Computed values

GGA-PBE gives zinc-blende CoN (uniaxial [111] strain of -3.6%, laterally clamped) (remark: without LO-TO splitting) a highest zone-center phonon frequency of 663 cm-1.
LDA gives InAl3As4 (Amm2) ((010)-plane biaxial strain: -1%) a calculated smallest direct gap of 0.990 eV.
SevenNet-0 (machine-learned potential) predicts that a 2D sheet of ZrNCl (uniaxial ΔL/L0 = -1.5% along the in-plane direction orthogonal to a shortest lattice vector) (remark: without LO-TO splitting) has a highest zone-center phonon frequency of 526 cm-1.
r²SCAN predicts that Co2Ni3Si10 (I4/mmm) has a volume of 13 Å³/atom.